DFT results

| Formula | Symmetry | Method | Conduction-band effective mass [m₀] |
|---|---|---|---|
| tavorite-type LiAlPO4F | - | r2SCAN meta-GGA | 0.53 |
| Pb2BaO2S | P21/m | r2SCAN+rVV10 | 0.61 |
| Na5InCl6 | C2/m | r2SCAN+rVV10 | 0.88 |
| RbCrSe2O8 | P-3 | r2SCAN meta-GGA | 7.30 |
| Be2Na4Rb2O5 | P42/mnm | r2SCAN meta-GGA | 0.43 |
| C6H16F2N4O2 | P1 | r2SCAN+rVV10 | 21.00 |
| V2PaScO8 | I-4 | r2SCAN meta-GGA | 8.90 |
| DySnF7 | P21 | r2SCAN meta-GGA | 0.79 |
| TcCdO4 | C2/c | r2SCAN meta-GGA | 6.30 |
| C15H24Cl2FeN24O8 | R3 | r2SCAN+rVV10 | 11.00 |
| CdHoFrSe3 | Cmcm | r2SCAN+rVV10 | 0.26 |
| NaTlP2O7 | P-1 | r2SCAN meta-GGA | 0.62 |
| MnScCl5 | C2/c | r2SCAN+U+rVV10 | 3.20 |
| TlLa2NpO8 | P2/m | r2SCAN meta-GGA | 5.20 |
| HoPr2Na3Se6 | C2/m | r2SCAN+rVV10 | 0.50 |
| AcI2Br | Cmcm | r2SCAN+rVV10 | 0.96 |